{"compound": "BaB₆", "space_group": "Pm3̄m, cubic", "method": "r²SCAN+rVV10", "cohesive energy [eV per atom]": 6.23}
{"compound": "TlBiS₂", "space_group": "R3̄m, rhombohedral", "method": "SCAN", "calculated VBM–CBM gap [eV]": 0.60, "measured": "band gap = 0.4 eV"}